First-principles data

cubic cobalt disilicide (Fm-3m, no. 225), brittle cleavage along a (111) sheet of B solutes occupying Si lattice sites, CaF2-type structure, B areal density 2.05 nm⁻² or 1 per 4 in-plane primitive cells, neutral supercell, cut between layers spaced 1.53 Å, Si outermost on both faces
functional: r²SCAN
remark: not checked against measurements
change in relaxed cleavage energy per boron atom (energy of segregation from the crystal to the cleaved surface, negative means embrittlement): -0.55 eV
relative change in relaxed cleavage energy compared with the pristine crystal: -5.4 %
relaxed W_sep (total for the two surfaces): 3.18 J m⁻²

MoSi2 (I4/mmm), cleavage through a sheet of interstitial B in the (001) plane, C11b structure, 2.44 B per nm² or 1 per 4 primitive cells of the plane, neutral cell, cut between atomic planes 1.33 Å apart, with Si outermost on both sides
functional: PBEsol on rescaled r2SCAN geometries
remark: not checked against measurements
change in relaxed cleavage energy per boron atom (energy of segregation from the crystal to the cleaved surface, negative means embrittlement): -2.36 eV
relative change in relaxed cleavage energy compared with the pristine crystal: -17.6 %
relaxed W_sep (total for the two surfaces): 4.35 J m⁻²

cubic iridium (Fm-3m, no. 225), (111) cleavage through a layer of interstitial B, boron sheet concentration 3.91/nm², equivalent to 1 in every 4 primitive planar cells, neutral supercell, split at an interlayer distance of 2.22 Å
functional: PBEsol on rescaled r2SCAN geometries
remark: not checked against measurements
change in relaxed cleavage energy per boron atom (energy of segregation from the crystal to the cleaved surface, negative means embrittlement): -1.20 eV
relative change in relaxed cleavage energy compared with the pristine crystal: -14.2 %
relaxed W_sep (total for the two surfaces): 4.57 J m⁻²